Calculated properties

| formula | symmetry | system | functional | computed VBM–CBM gap [eV] |
|---|---|---|---|---|
| (10-10) hexagonal Ca₃Pd₂Ga₃Ge surface | P-62m, hexagonal | t_film = 18.8 Å | HSE06 | 0.0 |